Calculated properties

* Ga2AlP3 (No. 20): DFT-r2SCAN (remark: without LO-TO splitting) top zone-centre optical mode 447 cm⁻¹
* MgGa2S3Se (No. 1): DFT-r2SCAN lowest optical phonon frequency at Γ (imaginary shown as negative) 98.91 cm⁻¹, relative permittivity εr (electronic contribution, averaged over directions) 5.071, static refractive index n(0) averaged over directions 2.252
* V2Zn3 (No. 2): PET-OMat-S (machine-learned potential) Γ-point frequency of the computational cell's topmost phonon branch 288.5 cm⁻¹
* Cd3Hg2Zn3S8 (No. 156), -3% biaxial strain in the (0001) plane: Stillinger-Weber (force field) (remark: without LO-TO splitting) top zone-centre optical mode 461 cm⁻¹
* NaBiSeTe (R3m): vdW-DF-C09 calculated band-gap energy 1.22 eV
* NbCdBr4 (No. 12): PBEsol+DMFT calculated band-gap energy 0.00 eV
* Y2Pd2Ge (No. 71): MACE-MPA-0 (machine-learned potential) (remark: without LO-TO splitting) top zone-centre optical mode 189 cm⁻¹
* K3La3S3Te2Se (No. 8): DFT-r2SCAN (remark: doubtful) me* 0.69 m₀